{"compound": "GeOsS", "space_group": "Pmn21", "method": "r2SCAN", "static k value": 26.8}
{"compound": "Sr2LuSbO6", "space_group": "R-3", "method": "r2SCAN", "static k value": 22.1, "experiment": "Sr2LuSbO6 (cubic): static permittivity 11.3 (at 1 MHz)"}
{"compound": "LiF", "space_group": "P42/mnm", "method": "r2SCAN", "static k value": 4.0, "experiment": "LiF (Fm-3m): static permittivity 9.27 (298 K, static field)"}
{"compound": "VReO6", "space_group": "P1", "method": "r2SCAN", "static k value": 33.1}
{"compound": "alpha-HfNBr", "method": "r2SCAN+D4", "static k value": 14.2}
{"compound": "ferroelectric LiTaO3", "method": "r2SCAN", "static k value": 37.4, "experiment": "static permittivity 46 (real part, pyroelectric detector material)"}
{"compound": "Cs2Na3(CN2)2(N3)", "space_group": "Fmm2", "method": "r2SCAN", "static k value": 8.8}
{"compound": "YGaS2", "space_group": "R-3m", "method": "r2SCAN+rVV10", "static k value": 36.1}
{"compound": "K2HgTiO4", "space_group": "Amm2", "method": "r2SCAN", "static k value": 15.2}
{"compound": "HgAsO3", "space_group": "P-31m", "method": "HSE06", "static k value": 11.8}
{"compound": "xenotime YPO4", "method": "r2SCAN", "static k value": 8.6, "experiment": "static permittivity 8.1 (xenotime, natural mineral)"}
{"compound": "Rb2Cd(SeO3)2", "space_group": "R-3m", "method": "HSE06", "static k value": 8.5}